When iron zirconium fluoride (FeZr₃F₁₅) in #167 is calculated with r2SCAN+U, the Pugh's ratio B/G is 1.81, the longitudinal wave speed cL is 6.33 km/s, the transverse sound velocity is 3.57 km/s, the mean sound velocity vm is 3.97 km/s, the Debye temperature TD is 516 K and the minimal lattice thermal conductivity (k_min) is 1.4 W/(m K). We ran r²SCAN on InN₂STi₄ in #187 and found that its N NQCC (absolute value) is 0.024 MHz, its highest-frequency N NQR line is 0.018 MHz, its S-site Vzz is 3.22 ×10²¹ V/m², its asymmetry parameter η of the S EFG tensor is 0.00, its S NQCC (absolute value) is 5.40 MHz and its highest-frequency S NQR line is 2.70 MHz. We ran r2SCAN+U shifted to the HSE06 gap on manganese aluminum fluoride (MnAlF₅) in #63 and found that its static refractive index n(0) is 1.42, its ε∞ is 2.01, its refractive index at 589 nm is 1.42, its long-wavelength Δn is 0.012, its birefringence at 589 nm is 0.013 and its Abbe coefficient is 100. We ran r²SCAN on hafnium titanium nickel antimonide (Hf₃Ti₃NiSb₂) in #189 and found that its Drude plasma energy ħΩ_p is 1.91 eV, its rms band velocity at the Fermi level is 1.98 ×10⁵ m/s, its ρ0λ product is 29.9 ×10⁻¹⁶ Ω m², its plasma frequency along the direction where it is lowest is 1.49 eV, its largest principal value of ωp is 2.55 eV and its ρλ product along the best axis is 16.2 ×10⁻¹⁶ Ω m². When manganese tin oxide (Mn₂SnO₄) in #74 is calculated with HSE, the calculated band gap is 1.32 eV. When BiInS₂Te in #11 is calculated with r2SCAN shifted to the HSE06 gap+SOC, the static refractive index n(0) is 3.52, the ε∞ is 12.4, the refractive index at 589 nm is 4.45, the long-wavelength Δn is 0.212, the birefringence at 589 nm is 0.723 and the photon energy hν at the 1 per micron onset of direct absorption is 1.60 eV. When Be₂NiO₁₀Si₂Yb₂ in #14 is calculated with r2SCAN+U, the net magnetic moment μ is 0.00 μB per atom. When cesium zinc fluoride (Cs₆ZnF₈) in #148 is calculated with r2SCAN shifted to the HSE06 gap, the static refractive index n(0) is 1.53, the ε∞ is 2.35, the refractive index at 589 nm is 1.54, the long-wavelength Δn is 0.001, the birefringence at 589 nm is 0.001 and the Abbe coefficient is 76. When rubidium strontium chloride (Rb₆SrCl₈) in #225 is calculated with r2SCAN+rVV10, the average volume per atom is 37.0 Å³ per atom. When calcium lanthanum nickel carbide (CaLaNi₈C₂) in #191 is calculated with r²SCAN, the Ni–C nearest-neighbor distance is 1.94 angstrom, the dNN(Ni–Ni) is 2.52 angstrom, the Ca–Ni nearest-neighbor distance is 2.83 angstrom and the La–Ni nearest-neighbor distance is 2.91 angstrom. When lanthanum palladium germanide (La₂Pd₂Ge₃) in #63 is calculated with r²SCAN, the maximum ρλ over the transport axes is 51.1 ×10⁻¹⁶ Ω m². We ran r²SCAN on NbMnIr₂ intermetallic in #123 and found that its imaginary part of the interband dielectric function at 0.5 eV is 69, its imaginary part of the interband dielectric function at 0.75 eV is 60, its imaginary part of the interband dielectric function at 1 eV is 42, its imaginary part of the interband dielectric function at 1.25 eV is 36, its imaginary part of the interband dielectric function at 1.5 eV is 33 and its imaginary part of the interband dielectric function at 2 eV is 32.